Computed values

- PbAl₂TiO₆ (P-3m1): PBE+D3(BJ) DOS near E_F (about ±0.2 eV) 0.410 states/eV per atom, spin polarization near the Fermi level 50.14 %, maximum spin magnetic moment on a single atom 0.249 μB
- w-BN: HSE calculated E_gap 6.7 eV; vs expt.: BN (hexagonal, P63/mmc): band gap 6.4 eV (approximate)